[transition-state theory on r²SCAN+rVV10] amorphous In2O3, reaction In-O + NH3 → In-NH2 + H-O of one molecule with one In-O bond, at one 2.16 Å bond picked as typical, with the attacked In bonded to 6 O, and the leaving O to 4 In at angles of 100°, 110° and 127° to the bond (remark: not checked against measurements; a learned potential made the glass; other bonds change too; the search is unsure in glasses with a metal; no tunnelling or back reaction): log10 of the reaction rate per bond in s⁻¹ at 400 °C, in equilibrium with the gas at 1 bar = -15.4, log10 of the reaction rate per bond in s⁻¹ at 900 °C, in equilibrium with the gas at 1 bar = -7.1
[transition-state theory on r²SCAN+rVV10] amorphous Hf2Si2O5N2, reaction Si-O + HBr → Si-Br + H-O of one molecule with one Si-O bond, at one 1.6 Å bond picked for a low transition state and for a low product, with the attacked Si bonded to 3 O and 1 N, and the leaving O to 1 Si and 1 Hf at an angle of 137° to the bond (remark: not checked against measurements; a learned potential made the glass; other bonds change too; the search is unsure in glasses with a metal; the highest of 2 saddles; rough, as the saddle's unstable mode wasn't resolved; the attacked bond doesn't fully break; no tunnelling or back reaction): log10 of the reaction rate per bond in s⁻¹ at 400 °C, in equilibrium with the gas at 1 bar = -2.2, log10 of the reaction rate per bond in s⁻¹ at 900 °C, in equilibrium with the gas at 1 bar = 0.9
[transition-state theory on r²SCAN+rVV10] hydrogenated amorphous Si network (H12Si108) in which 10% of the atoms are H, reaction Si-H + HCl → Si-Cl + H2 of one molecule with one Si-H bond, at one 1.5 Å bond picked as typical, with the attacked Si bonded to H at 1.50, Si at 2.33, Si at 2.35 and Si at 2.48 Å, and the leaving H to 1 Si (remark: not checked against measurements; a learned potential made the glass; some cells of the glass have a lower form; may be several orders of magnitude too high; no tunnelling or back reaction): log10 of the reaction rate per bond in s⁻¹ at 25 °C, in equilibrium with the gas at 1 bar = -12.7
[transition-state theory on r²SCAN+rVV10] Y2O3 with an amorphous structure, reaction Y-O + NH3 → Y-NH2 + H-O of one molecule with one Y-O bond, at one 2.19 Å bond picked for a low transition state, with the attacked Y bonded to 6 O, and the leaving O to 3 Y at angles of 113° and 124° to the bond (remark: not checked against measurements; a learned potential made the glass; other bonds change too; the search is unsure in glasses with a metal; the attacked bond doesn't fully break; includes a lasting rearrangement of the glass; no tunnelling or back reaction): log10 of the reaction rate per bond in s⁻¹ at 400 °C, in equilibrium with the gas at 1 bar = 5.9, log10 of the reaction rate per bond in s⁻¹ at 900 °C, in equilibrium with the gas at 1 bar = 5.6
[transition-state theory on r²SCAN+rVV10] La2Hf2O7 with an amorphous structure, reaction Hf-O + NH3 → Hf-NH2 + H-O of one molecule with one Hf-O bond, at one 2.02 Å bond picked as typical, with the attacked Hf bonded to 6 O, and the leaving O to 2 Hf and 1 La at angles of 104° and 138° to the bond (remark: not checked against measurements; a learned potential made the glass; other bonds change too; the search is unsure in glasses with a metal; the attacked bond doesn't fully break; no tunnelling or back reaction): log10 of the reaction rate per bond in s⁻¹ at 400 °C, in equilibrium with the gas at 1 bar = -11.9, log10 of the reaction rate per bond in s⁻¹ at 900 °C, in equilibrium with the gas at 1 bar = -4.8
[transition-state theory on r²SCAN+rVV10] amorphous WO3, reaction W-O + H2S → W-SH + H-O of one molecule with one W-O bond, at one 1.7 Å bond picked for a low transition state, with the attacked W bonded to 4 O, and the leaving O to 1 W (remark: not checked against measurements; a learned potential made the glass; other bonds change too; its cells are open ones, with large voids; the search is unsure in glasses with a metal; the attacked bond doesn't fully break; no tunnelling or back reaction): log10 of the reaction rate per bond in s⁻¹ at 400 °C, in equilibrium with the gas at 1 bar = 6.5, log10 of the reaction rate per bond in s⁻¹ at 900 °C, in equilibrium with the gas at 1 bar = 5.9